| formula | symmetry | system | theory | remark | result |
|---|---|---|---|---|---|
| tetragonal SnTiCa<sub>2</sub>O<sub>6</sub> | No. 87 | - | LDA+U | doubtful | hole effective mass m<sub>h</sub>* harmonically averaged over directions 2.411 m₀ |
| monoclinic SnTi<sub>2</sub>Pb<sub>3</sub>O<sub>9</sub> | No. 6 | -2% biaxial strain parallel to (001) | PBEsol | - | hole effective mass m<sub>h</sub>* harmonically averaged over directions 0.517 m₀; elastic strain energy 8.844 meV/atom; average in-plane stress (σ<sub>xx</sub> + σ<sub>yy</sub>)/2 (tensile > 0) -5.403 GPa |